Computed values

Q: What does r²SCAN+D3(BJ) give for Y5ZrN6 in C2/m?
A: The average DOS within approximately ±0.4 eV of the Fermi level is 0.127 states/eV per atom.

Q: What does r²SCAN give for a neutral boron interstitial in Sr3NiAg in P-1 (30-atom cell, chemical potentials of the pure elements)?
A: The ΔEf is -0.22 eV.

Task: estimate the r²SCAN+rVV10 result for a substitutional indium impurity at the hafnium site in Hf4Co7Ge6 in Im-3m (1-in-8 replacement).
Answer: ΔE_sub 2.68 eV

Q: What does PET-OMat-S (machine-learned potential) give for AuAg2In in I4/mmm (remark: without LO-TO splitting)?
A: The ω_max(Γ) is 134 cm^-1.

Q: What does GGA-PBEsol give for the (110) surface plane of CaLaPdAu in F-43m (12.7 Å thick)?
A: The surface energy σ is 0.84 J/m2.

Task: estimate the r²SCAN result for a thin film exposing the (010) face of TiIr (approximately 8 Å in thickness, {110}-oriented in the parent tetragonal frame, cobalt in place of the outermost iridium).
Answer: vacuum work function 4.14 eV

Q: What does HSE06 give for the (110) surface plane of TlPS3 in Immm (10.2 Å thick)?
A: The calculated Eg (direct) is 2.986 eV.

Task: estimate the HSEsol result for germanium disulphide in P21/c.
Answer: calculated E_gap 3.31 eV
When GeS2 (amorphous) is measured, the optical gap is 3.15 eV.

Q: What does r²SCAN+SOC give for Ru9Zn7Sb8 in Fm-3m?
A: The average DOS within approximately ±0.4 eV of the Fermi level is 0.609 states/eV per atom.

Task: estimate the r²SCAN+rVV10+SOC result for YPd4Au3 in Pmma.
Answer: average DOS within approximately ±0.4 eV of the Fermi level 0.323 states/eV per atom

Q: What does r²SCAN give for the (010) surface plane of CaMg5Ag2 in Immm (8.7 Å thick)?
A: The vacuum work function is 3.28 eV.

Task: estimate the r²SCAN result for a substitutional molybdenum impurity at the tungsten site in Ta3W in P4/mmm (1-in-8 replacement).
Answer: average DOS within approximately ±0.4 eV of the Fermi level 1.048 states/eV per atom

Q: What does HSE06+D3(BJ) give for a neutral hafnium self-interstitial in HfZrS3Te in P2/m (periodic cell with 24 atoms)?
A: The calculated E_gap (HOMO-LUMO) is 0.000 eV.

Task: estimate the GGA-PBEsol result for the (100) surface plane of CaCuAl in Pnma (3.5 Å thick).
Answer: calculated E_gap 0.00 eV

Task: estimate the r²SCAN result for In2AlGa2P3S3 in Pmm2.
Answer: hole eff. mass (directional harmonic avg.) 0.999 mₑ, VRH shear modulus G 27.90 GPa, Hill-averaged Young's modulus 71.18 GPa, ΔH_mix relative to In2Ga3P3S3 (Pmm2) and In2Al3P3S3 (Pmm2) 11.06 meV atom⁻¹, Poisson's ratio (Voigt–Reuss–Hill average) 0.276 and polycrystalline longitudinal sound velocity 4.867 km s⁻¹

Task: estimate the HSE03 result for the (11-20) surface of IrCo2Ni in P-6m2 (6.5 Å film) (remark: doubtful: it includes the strain energy of another functional's geometry).
Answer: surface energy σ 1.94 J/m2

Q: What does DD-RSH-CAM give for a neutral chlorine self-interstitial in Cs4ClI3 in Cmmm (periodic cell with 32 atoms) (remark: doubtful)?
A: The calculated maximum bandgap in the neighbourhood of the Fermi energy is 3.560 eV.

Q: What does r²SCAN give for the (11-20) surface plane of Sc4Pt2AgZn in R-3m (4.7 Å thick)?
A: The surface energy σ is 1.22 J/m2.

Q: What does r²SCAN give for Rh substituting for Pt in Pt2Si in I4/mmm (1 in 16)?
A: The doped-site bond distance d_avg, averaged over the 10 nearest neighbours is 2.677 Å and the per-atom volume change ΔV/V0 is -0.855 %.

Task: estimate the GGA-PBEsol result for a substitutional bismuth impurity at the aluminum site in chalcopyrite silver aluminum ditelluride (1-in-8 replacement).
Answer: ΔE_sub 1.48 eV

Q: What does r²SCAN give for the (110) surface plane of IrRhNi2Al4 in P4/mmm (8.3 Å thick)?
A: The vacuum work function is 4.88 eV.

Q: What does mBEEF give for Fe3Co7 in P-6m2?
A: The average DOS within approximately ±0.4 eV of the Fermi level is 0.959 states/eV per atom, the DOS spin polarization near EF is -70.37 % and the highest spin moment of any atom is 2.535 Bohr magnetons.

Task: estimate the SevenNet-0 (machine-learned potential) result for KSnF3 in R-3.
Answer: heat of formation -2.51 eV atom⁻¹

Q: What does GGA-PBEsol give for a substitutional aluminum impurity at the manganese site in HMnOCl in Cmc21 (1-in-8 replacement)?
A: The ΔE_sub is -1.05 eV.